Simulation summary

Fe2PtPdNi4 (Amm2, No. 38), -1% [001] uniaxial strain by PET-OMat-S (machine-learned potential) → ΔE vs. the undeformed cell 0.526 meV atom⁻¹, longitudinal stress in uniaxial tension (+) or compression (−) -1.368 GPa
LiAgNb2O6 (R3), +1.2% biaxial strain in the (0001) plane by PET-OMAD-S (machine-learned potential) → ΔE vs. the undeformed cell 3.210 meV atom⁻¹, avg. in-plane stress (+ = tension) 3.491 GPa
CsSnIBr2 perovskite (P4/mmm, No. 123), -2% [110] uniaxial strain by DFT (r2SCAN) → ΔE vs. the undeformed cell 1.343 meV atom⁻¹, longitudinal stress in uniaxial tension (+) or compression (−) -0.484 GPa
NaBiS2 (R-3m), +3% uniaxial strain along [11-20], other dimensions held by PET-MAD-S 1.6 (machine-learned potential) → ΔE vs. the undeformed cell 5.758 meV atom⁻¹, longitudinal stress in uniaxial tension (+) or compression (−) 2.509 GPa
CsCl-type CuZr, (111) in-plane biaxial strain of -1.5% by EAM (force field) → ΔE vs. the undeformed cell 6.145 meV atom⁻¹, avg. in-plane stress (+ = tension) -4.045 GPa
Ba2SnTiO6 (P4/mmm, No. 123), (110) in-plane biaxial strain of -0.5% by rigid-ion Morse (force field) → ΔE vs. the undeformed cell 0.693 meV atom⁻¹, avg. in-plane stress (+ = tension) -1.666 GPa
BaSrZr2O6 (Amm2, No. 38), (001) in-plane biaxial strain of +3% by DFT-PBEsol → ΔE vs. the undeformed cell 22.68 meV atom⁻¹, avg. in-plane stress (+ = tension) 8.252 GPa
MgMnOSe (Pm), -1% biaxial strain in the (010) plane by PET-OMat-S (machine-learned potential) → ΔE vs. the undeformed cell -19.41 meV atom⁻¹, avg. in-plane stress (+ = tension) -4.312 GPa
HfSiO4 (I-4m2, No. 119), (001) in-plane biaxial strain of -1.5% by DFT (LDA) → ΔE vs. the undeformed cell 5.693 meV atom⁻¹, avg. in-plane stress (+ = tension) -5.452 GPa
Sc4AlN5 (C2/m), +1% biaxial strain in the (010) plane by DFT-PBE → ΔE vs. the undeformed cell 2.973 meV atom⁻¹, avg. in-plane stress (+ = tension) 4.481 GPa
ordered Sn0.5Si0.125Ge0.375 (P3m1, No. 156), (0001) in-plane biaxial strain of -1.5% by GFN1-xTB (tight binding) → ΔE vs. the undeformed cell 3.834 meV atom⁻¹, avg. in-plane stress (+ = tension) -1.452 GPa
Ga6AsSb5 (Cm, No. 8), (001) in-plane biaxial strain of +1% by WC → ΔE vs. the undeformed cell 1.939 meV atom⁻¹, avg. in-plane stress (+ = tension) 1.081 GPa
ordered Hf0.5Ti0.5N (P-6m2, No. 187), (11-20) in-plane biaxial strain of -1% by MACE-MPA-0 (machine-learned potential) → ΔE vs. the undeformed cell 3.892 meV atom⁻¹, avg. in-plane stress (+ = tension) -5.979 GPa
paraelectric LiNbO3, +3% [1-100] uniaxial strain, lateral dimensions fixed by DFT-PBEsol → ΔE vs. the undeformed cell 7.434 meV atom⁻¹, longitudinal stress in uniaxial tension (+) or compression (−) 7.872 GPa
Sr2ZrTiO6 (I4/m, No. 87), -1% [001] uniaxial strain by PET-MAD-S 1.6 (machine-learned potential) → ΔE vs. the undeformed cell 1.173 meV atom⁻¹, longitudinal stress in uniaxial tension (+) or compression (−) -2.891 GPa
ordered Sn0.5Si0.5C (P6_3mc, No. 186), -1.5% [0001] uniaxial strain by SCAN (remark: doubtful: it includes the strain energy of another functional's geometry) → ΔE vs. the undeformed cell 0.370 meV atom⁻¹
MgSnZn2O4 (Cm), +4.5% uniaxial strain along [001], other dimensions held by rev-vdW-DF2 → ΔE vs. the undeformed cell 5.809 meV atom⁻¹, longitudinal stress in uniaxial tension (+) or compression (−) 3.011 GPa
β-GaAlO3 (C2/m, No. 12), -3% [010] uniaxial strain by MACE-MPA-0+D3(BJ) (machine-learned potential) → ΔE vs. the undeformed cell 8.785 meV atom⁻¹, longitudinal stress in uniaxial tension (+) or compression (−) -9.210 GPa
CoNiSe2 (P-3m1, No. 164), under biaxial strain of +2% in the (0001) plane, other dimensions fixed by PET-OMat-S (machine-learned potential) → ΔE vs. the undeformed cell 8.501 meV atom⁻¹, avg. in-plane stress (+ = tension) 4.286 GPa
TiGe2O6 (C2, No. 5), (001) in-plane biaxial strain of +2.25% by DFT-PBEsol → ΔE vs. the undeformed cell 1.712 meV atom⁻¹, avg. in-plane stress (+ = tension) 0.989 GPa
KBe2BO3F2 (R-3c, No. 167), +1.2% [0001] uniaxial strain by PET-OMat-S (machine-learned potential) → ΔE vs. the undeformed cell 0.153 meV atom⁻¹, longitudinal stress in uniaxial tension (+) or compression (−) 0.336 GPa
Au3AgSn4 (R3), -0.5% biaxial strain in the (0001) plane by PET-OMAD-S (machine-learned potential) → ΔE vs. the undeformed cell 0.276 meV atom⁻¹, avg. in-plane stress (+ = tension) -0.411 GPa
GeSb2SeTe3 (R3m), -0.8% biaxial strain in the (0001) plane by rev-vdW-DF2 → ΔE vs. the undeformed cell 0.841 meV atom⁻¹, avg. in-plane stress (+ = tension) -0.587 GPa
TiMo2 (Fmmm, No. 69), -2% [010] uniaxial strain by EAM (force field) → ΔE vs. the undeformed cell 5.251 meV atom⁻¹, longitudinal stress in uniaxial tension (+) or compression (−) -5.168 GPa